Simulation summary

[TASK] HfNBr (Pmmn): calculated Eg^dir − Eg (TASK) = 0.00 eV
[TASK] Li3LuI6 (C2): calculated Eg^dir − Eg (TASK) = 0.07 eV